Computed values

Formula & Space group & System & Theory & Result \\
\hline
α-arsenic triselenide & - & substitutional Sb on the Se site (SbSe), site 4e (2 × As, mean bond length 2.45 Å) & r²SCAN+rVV10 & nearest-neighbour Sb–As distance, charge state -1 2.67 Å; Δr(Sb) from the lattice site, q = -1 0.37 Å \\
CuAu-ordered GaAlAs2 & P-4m2 & substitutional Sb on the Al site (SbAl), alloy with ordered site occupancies & DD-RSH-CAM & nearest-neighbour Sb–As distance, charge state +2 2.59 Å; Δr(Sb) from the lattice site, q = +2 0.01 Å; nearest-neighbour Sb–As distance, charge state 0 2.69 Å; Δr(Sb) from the lattice site, q = 0 0.27 Å; nearest-neighbour Sb–As distance, charge state -1 2.67 Å; Δr(Sb) from the lattice site, q = -1 0.95 Å \\
In3AlAs4 & P-43m & substitutional Sb on the In site (SbIn), alloy with ordered site occupancies & r²SCAN+rVV10 & nearest-neighbour Sb–As distance, charge state 0 2.77 Å; Δr(Sb) from the lattice site, q = 0 0.01 Å \\